Calculated properties

When the band of the symmetric Mo-O stretch of O bonded to Hf and Mo (mixed with the skeletal bend at Hf bonded to seven O; one mode per cell) at the reacting site after the step O-H* + MoO2Cl2 → O-MoO2Cl* + HCl on hydroxylated monoclinic HfO2(-111) with terminal and bridging OH densities of 2.3 and 2.3 nm⁻² respectively (supercell cross-section 1.3 nm²) is calculated with PBEsol (remark: such values missed their lab check in r2SCAN+rVV10; the product may have lower forms), the ν̃_harm is 863 cm^-1.
We ran rev-vdW-DF2 on the band of the rock of CH3 bonded to Si (mixed with the symmetric Si-O stretch of O bonded to two Si; the 2nd highest in wavenumber of 3 such; 2 modes per cell) at the reacting site after the step O-H* + O-SiMe2(NMe2)* → (O)2SiMe2* + HNMe2 (earlier: SiMe2(NMe2)2 binds at O-H and loses NMe2 as HNMe2) on amorphous SiO2 surface with 4.1 OH groups per nm² (supercell cross-section 1.5 nm²) (remark: such values missed their lab check in r2SCAN+rVV10; one small patch, and a learned potential made the glass; the product may have lower forms) and found that its intensity-weighted average harmonic wavenumber is 743 cm^-1.
When the N(i)-Sn(Si) associate in Si-I (charge +1, Cs symmetry, local vibrational mode: the 3rd highest of 3, mostly of atoms other than the defect's N) is calculated with HSE06 at r2SCAN's lattice (remark: the structure may be metastable in r2SCAN), the harmonic wavenumber for a supercell of 64 lattice sites with single-k-point sampling is 551 cm^-1.
When the O(i)-Si(C) associate in 4H-SiC (P63mc, No. 186) (4H polytype, charge 0, C1 symmetry, local vibrational mode: the highest of 3 found about its light atoms, an asymmetric Si-O-Si stretch) is calculated with PBEsol at r2SCAN's lattice (remark: the structure changed as it relaxed), the ν_harm is 1144 cm^-1.
When the Si(N)-Hf(Si) associate in beta-Si3N4 (charge +3, Cs symmetry, local vibrational mode: the 3rd highest of 3 found about its light atoms, mostly of atoms other than the defect's Si, in a phonon gap) is calculated with HSE06 at r2SCAN's lattice (remark: its lab check passed, but had no case like this; further local modes may be missing; may lie within the host's longitudinal optical band), the ν_harm is 766 cm^-1.